Computed values

compound & space group & case & measured & theory & remark & result \\
\hline
rhombohedral CsRbHCl & No. 160 & ε$_{biax}$ = +0.8% in the (0001) plane & - & evGW0@r2SCAN & - & calculated energy band gap 6.2 eV \\
tetragonal BaCaGa & No. 129 & - & - & HSE06 & - & calculated energy band gap 0.0 eV \\
monoclinic PtGeS$_{2}$Se & No. 12 & - & - & rVV10 & - & lowest ω$_{opt}$(Γ) (< 0 if imaginary) 35.29 cm-1 \\
triclinic Y$_{5}$ScWO$_{12}$ & No. 1 & - & - & r2SCAN & - & V/N 13 Å³ per atom \\
hexagonal La$_{2}$Pd$_{2}$GeAs & No. 187 & external pressure of 4 GPa & - & PBEsol & without LO-TO splitting & maximum zone-center phonon frequency (no LO-TO splitting) 228 cm-1 \\
monoclinic SnGeC$_{3}$Si & No. 8 & - & - & r2SCAN & - & average distance from C to its 4 nearest neighbors 1.915 Å \\
SrAuSi & P-6m2 & - & - & rev-vdW-DF2 & - & lowest ω$_{opt}$(Γ) (< 0 if imaginary) 98.90 cm-1 \\
monoclinic Rb$_{6}$H$_{4}$IBr & No. 12 & at the lattice parameters of Cs$_{6}$H$_{4}$IBr & - & PBEsol & - & lowest ω$_{opt}$(Γ) (< 0 if imaginary) 25.67 cm-1; mean high-frequency relative permittivity 2.752; direction-averaged n(0) 1.659 \\
Ca3Ag2 & P-3m1 & - & - & r2SCAN+SOC & - & density of electronic states g(E) within roughly 0.2 eV on either side of the Fermi level 0.829 states/eV per atom \\
trigonal Hg$_{2}$Cd$_{4}$S$_{3}$Se$_{3}$ & No. 156 & at the lattice parameters of Hg$_{2}$Zn$_{4}$S$_{3}$Se$_{3}$ & - & sX-LDA & - & calculated energy band gap 1.0 eV \\
MoSi2-type Au2Al & I4/mmm & -0.5% biaxial strain in the (001) plane & - & HSE06 & - & lowest ω$_{opt}$(Γ) (< 0 if imaginary) 86.81 cm-1 \\
tetragonal VPd$_{2}$Cu & No. 123 & - & - & BLYP & - & density of electronic states g(E) within roughly 0.2 eV on either side of the Fermi level 0.939 states/eV per atom; mean magnitude of the group velocity on the Fermi surface 3.332 10⁵ m/s \\
tetragonal LaMgPd$_{2}$Zn & No. 119 & at the lattice parameters of SrMgPd$_{2}$Zn & - & PBEsol & - & density of electronic states g(E) within roughly 0.2 eV on either side of the Fermi level 0.521 states/eV per atom; free-carrier plasma energy averaged over all directions 4.853 eV; ab-plane unscreened plasma frequency 5.059 eV; Drude plasma frequency for light polarized along c 4.410 eV; product of resistivity and electron mean free path, averaged over directions 13.41 10⁻¹⁶ Ω m²; in-plane ρ$_{0}$ × λ (⊥ c) 12.40 10⁻¹⁶ Ω m² \\
tetragonal LiYTe$_{2}$ & No. 141 & - & - & PET-OMat-S (machine-learned potential) & - & V/N 29 Å³ per atom \\
Mg6InSn & P4/mmm & - & - & SevenNet-l3i5 (machine-learned potential) & - & V/N 23 Å³ per atom \\
orthorhombic In$_{2}$Al$_{2}$AsSb$_{3}$ & No. 25 & at the lattice parameters of In$_{2}$Ga$_{2}$AsSb$_{3}$ & - & HSE06 & - & calculated energy band gap 1.0 eV \\
orthorhombic ZrTe & No. 62 & at the lattice parameters of TiTe & - & PBEsol & without LO-TO splitting & maximum zone-center phonon frequency (no LO-TO splitting) 282 cm-1 \\
tetragonal B$_{5}$N$_{4}$Sb & No. 82 & - & - & TASK & - & conduction-band effective mass 0.34 mₑ \\
orthorhombic ScIn$_{2}$N$_{3}$ & No. 44 & - & - & LDA & - & calculated energy band gap 1.1 eV \\
trigonal Ag$_{2}$RhO$_{2}$F & No. 164 & - & - & PBEsol & doubtful: the cell is unstable against strain in DFT & elastic modulus C$_{11}$ 132.0 GPa; elastic modulus C$_{12}$ 114.5 GPa; elastic modulus C$_{13}$ 86.56 GPa; elastic modulus C$_{33}$ 134.5 GPa; elastic modulus C$_{44}$ -61.68 GPa \\
orthorhombic HgBe$_{3}$S$_{2}$Se$_{2}$ & No. 35 & - & - & MACE-MPA-0 (machine-learned potential) & - & isotropic shear modulus μ (Hill approximation) 34.46 GPa; Young's modulus E in the Hill approximation 88.94 GPa; highest Gamma-point phonon wavenumber of the calculated cell 501.0 cm-1; Poisson's ratio (Voigt–Reuss–Hill average) 0.290; polycrystalline P-wave velocity 4.863 km/s; transverse elastic wave velocity in the polycrystal 2.643 km/s \\
trigonal Zn$_{3}$Ga$_{3}$Te$_{2}$SeI$_{3}$ & No. 157 & - & - & r2SCAN+D3(BJ) & - & calculated E$_{g}$^dir 1.519 eV \\
Nb5Ru & P4/mmm & - & - & SevenNet-l3i5 (machine-learned potential) & - & V/N 18 Å³ per atom \\
Ca4N2Se & Cmcm & - & - & GW (G₀W₀@r2SCAN) & - & calculated energy band gap 1.6 eV \\
orthorhombic BaSr$_{5}$Si$_{2}$O$_{10}$ & No. 42 & - & - & LDA & - & conduction-band effective mass 0.41 mₑ \\
triclinic Ba$_{4}$Ge$_{2}$SeS$_{7}$ & No. 1 & - & - & LDA & doubtful: it includes the strain energy of another functional's geometry & ΔH$_{f}$ -1.5 eV/atom \\
orthorhombic PbSi$_{3}$CGe$_{3}$ & No. 38 & ε$_{biax}$ = +0.75% in the (010) plane & - & LDA & - & V/N 19 Å³ per atom \\
tetragonal AgGaS$_{2}$ & - & uniaxially strained by +1.5% along [001] & unstrained AgGaS2 (I-42d): band gap 2.62 eV (298 K) & LDA & - & calculated E$_{g}$^dir 0.923 eV \\
triclinic Sc$_{2}$TeSe$_{3}$ & No. 1 & ε$_{biax}$ = -3% in the (010) plane & - & r2SCAN & - & distance from Se to its farthest first-shell neighbor 2.777 Å; lattice strain Δd/d$_{0}$ of the (010) planes 2.337 % \\
rhombohedral CaNi$_{4}$O$_{8}$ & No. 166 & uniaxially strained by -1% along [0001] & - & LDA & - & density of electronic states g(E) within roughly 0.4 eV on either side of the Fermi level 0.543 states/eV per atom; spin polarization around the Fermi energy 25.54 %; maximum atom-resolved spin moment 1.243 Bohr magnetons \\
tetragonal Mg$_{2}$Y$_{3}$Sc & No. 123 & - & - & r2SCAN & without LO-TO splitting & maximum zone-center phonon frequency (no LO-TO splitting) 225 cm-1 \\
Ta2NiAl3 & P63/mmc & - & - & vdW-DF-cx & - & V/N 15 Å³ per atom \\